DFT results

| crystal | symmetry | method | modulus of rigidity (G) [GPa] | Young's modulus [GPa] |
|---|---|---|---|---|
| Sr4CoNi3B4N4 | P-42m, tetragonal | DFT (r2SCAN) | 66 | 167 |
| Ba5BiSc2O7 | P4/mmm | DFT (r2SCAN) | 38 | 98 |